Calculated properties

r2SCAN+rVV10 gives MgSb2Te4 (No. 166) a √⟨u²⟩ per Cartesian component for Mg at 298 K of 0.123 angstrom, a √⟨u²⟩ per Cartesian component for Sb at 298 K of 0.120 angstrom and a √⟨u²⟩ per Cartesian component for Te at 298 K of 0.109 angstrom.